Computed values

Task: estimate the LAK on r2SCAN geometries result for an In atom (bonded to 6 O; to 7 O without the defect; 2.73 Å from the defect) at interstitial H (charge +1; as a hydroxyl; nearest metals Ga at 2.5 Å, Ga at 2.7 Å, In at 2.7 Å, In at 2.7 Å and Ga at 2.8 Å) in amorphous In-Ga oxide (In:Ga = 1:1) (remark: such values missed their lab check, which had only other elements; a learned potential made the glass).
Answer: QCC C_Q for In-115 -180 MHz

Task: estimate the r2SCAN result for an In atom (neighbours O at 2.07, 2.10, 2.11, 2.19 and 2.23 Å; nearest metal In at 3.22 Å; 2.44 Å from the defect) at interstitial H (charge +1; as a hydroxyl; nearest metals In at 2.4 Å, Ga at 2.6 Å, In at 2.7 Å, In at 2.9 Å and Ga at 3.2 Å) in In-Ga-O in the amorphous phase (In:Ga at. ratio 3:1) (remark: such values missed their lab check, which had only other elements; a learned potential made the glass).
Answer: QCC C_Q for In-115 -101 MHz and electric field gradient asymmetry parameter 0.71

Task: estimate the LAK on r2SCAN geometries result for an In atom (bonded to 7 O; to 6 O without the defect; 3.19 Å from the defect) at an O vacancy holding one H (charge -1; as H on metal; the missing O was bonded to 3 In; nearest metals In at 1.9 Å, In at 2.0 Å, In at 2.4 Å, In at 2.7 Å and Zn at 4.0 Å) in In-Zn-O in the amorphous phase (In:Zn at. ratio 5:1) (remark: such values missed their lab check, which had only other elements; a learned potential made the glass; the structure isn't a minimum in HSE06; it may ionize in a larger cell; metals trap two of the electrons, and in HSE06 such forms are almost never as stable as charge +1).
Answer: QCC C_Q for In-115 212 MHz

Task: estimate the LAK on r2SCAN geometries result for an In atom (bonded to 5 O; 3.98 Å from the defect) at interstitial H (charge -1; as a hydroxyl; nearest metals Zn at 2.5 Å, In at 2.5 Å, In at 2.7 Å, Zn at 2.7 Å and Zn at 2.8 Å) in amorphous InGaZnO<sub>4</sub> generated with a cooling rate of 270 K/ps (remark: such values missed their lab check, which had only other elements; a learned potential made the glass; the structure isn't a minimum in HSE06; it may ionize in a larger cell; metals trap two of the electrons, and in HSE06 such forms are almost never as stable as charge +1; includes a lasting rearrangement of the glass).
Answer: QCC C_Q for In-115 -119 MHz

Q: What does r2SCAN give for an In atom (bonded to 4 O and 1 H; to 5 O without the defect; 2.15 Å from the defect) at an O vacancy holding one H (charge +1; as H on metal; the missing O was bonded to 2 In, 1 Ga and 1 Zn; nearest metals In at 2.1 Å, Zn at 2.2 Å, In at 2.2 Å, Ga at 2.4 Å and In at 3.6 Å) in amorphous indium gallium zinc oxide with an atomic ratio of In:Ga:Zn = 10:1:1 (remark: such values missed their lab check, which had only other elements; a learned potential made the glass)?
A: The QCC C_Q for In-115 is 283 MHz and the electric field gradient asymmetry parameter is 0.21.

Q: What does LAK on r2SCAN geometries give for an In atom (bonded to 6 O; 3.89 Å from the defect) at an O vacancy (charge 0; the missing O was bonded to 3 In; nearest metals In at 1.7 Å, In at 2.0 Å, In at 2.6 Å, In at 3.8 Å and In at 3.8 Å) in amorphous In2O3 (remark: such values missed their lab check, which had only other elements; a learned potential made the glass; it may ionize in a larger cell)?
A: The QCC C_Q for In-115 is -151 MHz.

Task: estimate the r2SCAN with semicore states result for an In atom (bonded to 5 O at 2.06 to 2.18 Å) in amorphous indium gallium zinc oxide with an atomic ratio of In:Ga:Zn = 2:2:1 (defect-free, melt-quenched sample 1) (remark: such values missed their lab check, which had only other elements; a learned potential made the glass).
Answer: QCC C_Q for In-115 190 MHz

Q: What does LAK on r2SCAN geometries give for an In atom (bonded to 4 O and 1 H; to 5 O without the defect; 1.90 Å from the defect) at an O vacancy holding one H (charge +1; as H on metal; the missing O was bonded to 2 In and 2 Zn; nearest metals Zn at 1.9 Å, In at 2.1 Å, In at 2.5 Å, Zn at 3.0 Å and Ga at 3.4 Å) in amorphous indium gallium zinc oxide with an atomic ratio of In:Ga:Zn = 1:1:2 (remark: such values missed their lab check, which had only other elements; a learned potential made the glass)?
A: The QCC C_Q for In-115 is 150 MHz.

Task: estimate the HSE06 on r2SCAN geometries result for an In atom (bonded to 6 O; 3.24 Å from the defect) at interstitial H (charge +1; as a hydroxyl; nearest metals In at 2.7 Å, Ga at 2.7 Å, In at 2.8 Å, In at 2.8 Å and Ga at 3.2 Å) in amorphous indium gallium zinc oxide with an atomic ratio of In:Ga:Zn = 4:2:3 (remark: such values missed their lab check, which had only other elements; a learned potential made the glass).
Answer: QCC C_Q for In-115 -328 MHz

Task: estimate the LAK on r2SCAN geometries result for an In atom (bonded to 5 O; 3.86 Å from the defect) at an O vacancy (charge 0; the missing O was bonded to 2 In and 2 Zn; nearest metals In at 1.8 Å, Zn at 2.0 Å, Zn at 2.1 Å, In at 2.4 Å and Zn at 3.2 Å) in amorphous indium gallium zinc oxide with an atomic ratio of In:Ga:Zn = 3:1:1 (remark: such values missed their lab check, which had only other elements; a learned potential made the glass; the sign means little, as η is near 1).
Answer: QCC C_Q for In-115 -207 MHz

Q: What does r2SCAN give for an In atom (bonded to 5 O at 2.00 to 2.51 Å) in amorphous indium gallium zinc oxide with an atomic ratio of In:Ga:Zn = 3:2:1 (defect-free, melt-quenched sample 1) (remark: such values missed their lab check, which had only other elements; a learned potential made the glass)?
A: The QCC C_Q for In-115 is -341 MHz and the electric field gradient asymmetry parameter is 0.62.

Q: What does r2SCAN give for an In atom (bonded to 6 O; 2.68 Å from the defect) at interstitial H (charge +1; as a hydroxyl; nearest metals Zn at 2.2 Å, Zn at 2.4 Å, Zn at 2.5 Å, In at 2.6 Å and In at 2.7 Å) in In-Zn-O in the amorphous phase (In:Zn at. ratio 1:1) (remark: such values missed their lab check, which had only other elements; a learned potential made the glass; includes a lasting rearrangement of the glass; the sign means little, as η is near 1)?
A: The QCC C_Q for In-115 is -130 MHz and the electric field gradient asymmetry parameter is 0.95.

Task: estimate the r2SCAN result for an In atom (bonded to 5 O; to 6 O without the defect; 2.49 Å from the defect) at an O vacancy (charge 0; the missing O was bonded to 2 In, 1 Ga and 1 Zn; nearest metals Ga at 1.7 Å, Zn at 1.7 Å, In at 2.5 Å, In at 3.0 Å and Ga at 3.5 Å) in amorphous In-Ga-Zn oxide (In:Ga:Zn = 5:1:3) (remark: such values missed their lab check, which had only other elements; a learned potential made the glass).
Answer: QCC C_Q for In-115 -153 MHz and electric field gradient asymmetry parameter 0.73

Task: estimate the r2SCAN result for an In atom (bonded to 5 O at 2.07 to 2.51 Å) in amorphous indium gallium zinc oxide with an atomic ratio of In:Ga:Zn = 2:1:2 (defect-free, melt-quenched sample 3) (remark: such values missed their lab check, which had only other elements; a learned potential made the glass; the sign means little, as η is near 1).
Answer: QCC C_Q for In-115 -219 MHz and electric field gradient asymmetry parameter 0.92

Q: What does LAK on r2SCAN geometries give for an In atom (bonded to 5 O and 1 H; to 6 O without the defect; 2.08 Å from the defect) at an O vacancy holding one H (charge +1; as H on metal; the missing O was bonded to 1 In, 1 Ga and 1 Zn; nearest metals Ga at 1.7 Å, Zn at 2.1 Å, In at 2.1 Å, In at 3.6 Å and In at 3.8 Å) in amorphous indium gallium zinc oxide with an atomic ratio of In:Ga:Zn = 2:1:1 (remark: such values missed their lab check, which had only other elements; a learned potential made the glass)?
A: The QCC C_Q for In-115 is -252 MHz.

Task: estimate the HSE06 on r2SCAN geometries result for an In atom (bonded to 4 O and 1 H; to 4 O without the defect; 1.98 Å from the defect) at interstitial H (charge -1; as H on metal; nearest metals Zn at 1.9 Å, In at 2.0 Å, In at 2.2 Å, Zn at 3.2 Å and Ga at 3.3 Å) in amorphous indium gallium zinc oxide with an atomic ratio of In:Ga:Zn = 5:1:6 (remark: such values missed their lab check, which had only other elements; a learned potential made the glass; usually not the lowest form at this charge).
Answer: QCC C_Q for In-115 158 MHz

Q: What does r2SCAN give for an In atom (bonded to 4 O; 3.10 Å from the defect) at an O vacancy (charge +2; the missing O was bonded to 3 In and 1 Ga; nearest metals In at 2.2 Å, Ga at 2.2 Å, In at 2.4 Å, In at 2.7 Å and Zn at 3.0 Å) in amorphous indium gallium zinc oxide with an atomic ratio of In:Ga:Zn = 4:1:1 (remark: such values missed their lab check, which had only other elements; a learned potential made the glass; includes a lasting rearrangement of the glass)?
A: The QCC C_Q for In-115 is -65 MHz and the electric field gradient asymmetry parameter is 0.76.

Q: What does HSE06 on r2SCAN geometries give for an In atom (with a share of the trapped electrons; neighbours O at 2.05, 2.09, 2.15 and 2.23 Å; nearest metal In at 2.91 Å; 2.16 Å from the defect) at an O vacancy holding one H (charge -1; as H on metal; the missing O was bonded to 3 In and 1 Ga; nearest metals In at 1.7 Å, Ga at 2.2 Å, In at 2.2 Å, Ga at 2.5 Å and Ga at 3.5 Å) in In-Ga-O in the amorphous phase (In:Ga at. ratio 2:1) (remark: such values missed their lab check, which had only other elements; a learned potential made the glass; metals trap two of the electrons, and in HSE06 such forms are almost never as stable as charge +1; the sign means little, as η is near 1)?
A: The QCC C_Q for In-115 is 147 MHz and the electric field gradient asymmetry parameter is 0.87.

Task: estimate the r2SCAN result for an In atom (bonded to 5 O; to 6 O without the defect; 2.91 Å from the defect) at interstitial H (charge +1; as a hydroxyl; nearest metals Zn at 2.3 Å, In at 2.5 Å, Zn at 2.7 Å, Zn at 2.7 Å and Zn at 2.8 Å) in In-Zn-O in the amorphous phase (In:Zn at. ratio 1:3) (remark: such values missed their lab check, which had only other elements; a learned potential made the glass; includes a lasting rearrangement of the glass).
Answer: QCC C_Q for In-115 284 MHz and electric field gradient asymmetry parameter 0.75

Q: What does LAK on r2SCAN geometries give for an In atom (bonded to 5 O at 2.11 to 2.21 Å) in amorphous indium gallium zinc oxide with an atomic ratio of In:Ga:Zn = 3:1:2 (defect-free, melt-quenched sample 5) (remark: such values missed their lab check, which had only other elements; a learned potential made the glass)?
A: The QCC C_Q for In-115 is 148 MHz.

Task: estimate the LAK on r2SCAN geometries result for an In atom (bonded to 6 O at 2.07 to 2.33 Å) in amorphous indium gallium zinc oxide with an atomic ratio of In:Ga:Zn = 1:2:1 (defect-free, melt-quenched sample 1) (remark: such values missed their lab check, which had only other elements; a learned potential made the glass; the sign means little, as η is near 1).
Answer: QCC C_Q for In-115 161 MHz

Task: estimate the LAK on r2SCAN geometries result for an In atom (with a share of the trapped electrons; neighbours O at 2.17, 2.17, 2.18 and 2.35 Å; nearest metal Zn at 2.91 Å; 5.68 Å from the defect) at interstitial H (charge -1; as a hydroxyl; nearest metals Ga at 2.3 Å, Zn at 2.4 Å, Zn at 2.7 Å, Zn at 2.8 Å and In at 3.0 Å) in amorphous In-Ga-Zn oxide (In:Ga:Zn = 1:3:6) (remark: such values missed their lab check, which had only other elements; a learned potential made the glass; metals trap two of the electrons, and in HSE06 such forms are almost never as stable as charge +1; the sign means little, as η is near 1).
Answer: QCC C_Q for In-115 -187 MHz and electric field gradient asymmetry parameter 0.93